Calculated properties

Compound & Symmetry & Case & Theory & Result \\
\hline
Ag2 La1 Mg2 Sn2 & R-3m, #166 & - & r²SCAN & G 33.4 GPa; Young's modulus 85.6 GPa; Poisson ratio 0.28; mass density 6.54 g/cm^3; incompressibility K 64.3 GPa; universal anisotropy index (5G_V/GR + KV/KR − 6) 2.7 \\
Ca2NiIrSn4 & Amm2 & 119Sn Mössbauer spectrum & r²SCAN & mean isomer shift δ with respect to CaSnO3 or SnO2 1.89 mm/s \\